DFT-r2SCAN gives Mg at the Σ13 (510) symmetric tilt boundary with a [001] tilt axis in bcc molybdenum (1.32 solute atoms per nm²) (remark: this method missed its lab check) a segregation energy from its most stable site in bulk Mo (negative if bound) (most stable site) of -0.81 eV.